First-principles data

## Ti3SiC2 in P6_3/mmc, #194, Bi diffusion by exchange with a vacancy, substitutional on the Si site, paired with V_Si
PBEsol on r2SCAN geometries results
remark: the same calculation in r2SCAN missed its lab check
activation energy of diffusion at a fixed vacancy concentration: 0.71 eV

## otherwise H-saturated Si(001)(2×1) containing rebonded SB steps, reaction C2H4(g) → C2H4* (addition to dangling bonds; one C atom bonds to each site) at the two atoms of the upper terrace's last dimer (bare Si and bare Si), cell cross-section 4.73 nm² parallel to the surface
RPBE//r2SCAN+rVV10 results
remark: not checked against measurements
adsorption energy before reaction (negative if bound): -0.04 eV
reaction energy (from the separated reactants to the product): -1.76 eV

## SiH2Cl2 on NbSi2(10-12) with Si termination and an Br precoverage of 6.5 per nm², 1.53 nm² of surface per periodic cell
optB88-vdW//rev-vdW-DF2 results
remark: the same calculation in rev-vdW-DF2 missed its lab check on clean surfaces; the surface itself rearranges; an adsorbed state may be short-lived
adsorption energy (negative if bound): -0.46 eV

## single Cd atom on freestanding h-BN monolayer with a 21.8° tilt grain boundary of pentagon-heptagon (5-7) pairs containing N-N bonds, adatom arriving from the upper side, at its relaxed position, 96-atom periodic layer
HSE06+rVV10 on r2SCAN+rVV10 geometries results
remark: the cell has a second, opposite boundary
highest filled level relative to the vacuum (on the atom's side): -5.92 eV
lowest empty level relative to the vacuum (on the atom's side): -1.84 eV

## the aqueous equilibrium [Ge(H2O)4]²⁺ + H3SiO4⁻ ⇌ [Ge(H3SiO4)(H2O)2]⁺ + 2 H2O, ligand, in any protonation state: silicate
ωB97M-V/SMD//B3LYP-D4 with 12 explicit outer waters results
remark: this method missed its lab check; the method's mean absolute error on like measurements is 2.5 log units; a structure keeps a stray imaginary mode
log10 of the binding constant at 25 °C: 9.9
standard Gibbs energy of reaction at 25 °C: -56.3 kJ/mol

## α-quartz SiO2 in P3221, As on Si's site next to Ga on Si's site, charge -1, spin 1/2, about C1 symmetry, nucleus: O with 1 Si at 1.62 Å and 1 As at 1.88 Å, 1.88 Å from the atom with the most spin
r2SCAN on HSE06 geometries results
remark: this charge is never the stable one; the sign means little, as η is near 1
quadrupole coupling eQVzz/h of ¹⁷O: 5.04 MHz

## outward diffusion of F at the Si-terminated tetragonal WSi2(112) surface, the most weakly bound atom of an adsorbed layer of 4.8 F atoms/nm² (4 per cell), with the others left on the surface, from its most stable site up to 2.15 Å deep to that on the surface
r2SCAN+rVV10 + harmonic transition-state theory on rescaled rev-vdW-DF2 geometries and vibrations results
remark: not checked against measurements; a host atom moved far off its site; the saddle leads to a state with another adatom moved
log10 of the rate constant in s⁻¹ (200 °C): 0.6
log10 of the rate constant in s⁻¹ (300 °C): 2.8
log10 of the rate constant in s⁻¹ (400 °C): 4.3

## bare NiAl(110), C atom (bonded to H and 2 C; one of 4 alike) of adsorbed MgCp2 (with a ligand detached from its metal), coverage 1.08 per nm²
RPBE ΔSCF on r2SCAN+rVV10 geometries results
remark: not checked against measurements; partly dissociated, with a bond stretched by over 18%
core-level C 1s binding-energy shift (relative to C bonded to H, 2 C and Mg in gaseous MgCp2, after adding the adsorbate-free surface's work function): -1.39 eV

## layered hexagonal AlN co-doped with 4.17 cat% Li and 4.17 cat% P, held flat, fully relaxed, single Al44Li2P2N48 SQS
HSE06 on r2SCAN+rVV10 geometries results
remark: not checked against measurements
energy relative to the wurtzite phase: 219.1 meV per formula unit

## m-ZrO2, N–Ga defect pair (N_O–Ga_Zr), charge +4, at a 3-fold site of O, C1 symmetry, local vibrational mode: the 3rd highest of 3
RPBE at r2SCAN's lattice results
remark: its lab check passed, but had no case like this; the structure may be metastable in r2SCAN; may lie within the host's longitudinal optical band
harmonic wavenumber: 807 cm-1

## bare rutile TiO2(110), surface Ti atom (bonded to 5 O, and to O of the adsorbate; 1.3 Å below the adsorbate-free surface's top heavy atom; one of 2 alike) beside reacted acetic acid (split into C2H3O2 (on Ti) and H (on O)), coverage 0.87 per nm²
r2SCAN on r2SCAN+rVV10 geometries results
remark: other products may be lower
Bader charge of Ti (ground state): 2.34 e

## 4H-SiC, H–Ti defect pair (H_i–Ti_Si), 4H polytype, charge -1, on the Si site with 4 C at 1.88 to 1.89 Å, atom: Si with 4 C at 1.86 to 1.92 Å, 1.9 Å from the defect
HSE06 ΔSCF on r2SCAN geometries results
remark: such values missed their lab check; the frozen core may make Si's shifts 10 to 20% too large
core-level Si 2p binding-energy shift (relative to the same site in the perfect crystal): -0.45 eV
core-level Si 2p binding-energy shift (relative to the mean over Si's sites in the perfect crystal): -0.47 eV